{"formula": "AlGaAs2", "sg": "Cm", "xc": "DFT-PBEsol", "mean bond length between the Al site and its 4 nearest neighbours [Å]": 2.457}
{"formula": "ordered AlTe0.375Se0.375S0.25", "sg": "Pm", "xc": "PBE+D3(BJ)", "mean bond length between the Al site and its 4 nearest neighbours [Å]": 2.518}
{"formula": "ordered In0.5Al0.5P0.5As0.5", "sg": "Pm", "xc": "DFT-PBEsol", "mean bond length between the Al site and its 4 nearest neighbours [Å]": 2.430}
{"formula": "AgAlSSe", "sg": "Cc", "xc": "DFT-PBEsol", "mean bond length between the Al site and its 4 nearest neighbours [Å]": 2.333}
{"formula": "ordered Al0.25Ga0.75P0.75As0.25", "sg": "Cm", "xc": "DFT-PBE", "mean bond length between the Al site and its 4 nearest neighbours [Å]": 2.412}
{"formula": "ordered AlP0.25Sb0.75", "sg": "Cm", "xc": "DFT-PBEsol", "mean bond length between the Al site and its 4 nearest neighbours [Å]": 2.597}
{"formula": "Al6AsP4Sb", "sg": "Cm", "xc": "DFT-PBE", "mean bond length between the Al site and its 4 nearest neighbours [Å]": 2.454}
{"formula": "AlTaCl8", "sg": "P2", "xc": "PBE+D3(BJ)", "mean bond length between the Al site and its 4 nearest neighbours [Å]": 2.179}
{"formula": "Al7As3Sb4", "sg": "Cm", "xc": "DFT-r2SCAN", "mean bond length between the Al site and its 4 nearest neighbours [Å]": 2.584}
{"formula": "InAl2N3", "sg": "Cm", "xc": "DFT-PBE", "mean bond length between the Al site and its 4 nearest neighbours [Å]": 1.936}
{"formula": "ordered Al0.25Ga0.75P0.25As0.75", "sg": "Pm", "xc": "DFT-PBEsol", "mean bond length between the Al site and its 4 nearest neighbours [Å]": 2.430}
{"formula": "AlGaN3Sc", "sg": "Cm", "xc": "DFT-PBEsol", "mean bond length between the Al site and its 4 nearest neighbours [Å]": 1.931}
{"formula": "ordered AlP0.75As0.25", "sg": "Cm", "xc": "DFT-PBEsol", "mean bond length between the Al site and its 4 nearest neighbours [Å]": 2.390}
{"formula": "AlGa2P3", "sg": "Cc", "xc": "DFT (LDA)", "mean bond length between the Al site and its 4 nearest neighbours [Å]": 2.348}
{"formula": "ordered Al0.25Ga0.75N", "sg": "Pc", "xc": "DFT-PBE", "mean bond length between the Al site and its 4 nearest neighbours [Å]": 1.911}
{"formula": "ordered In0.25Al0.75P0.5Sb0.5", "sg": "Pm", "xc": "DFT-PBE", "mean bond length between the Al site and its 4 nearest neighbours [Å]": 2.545}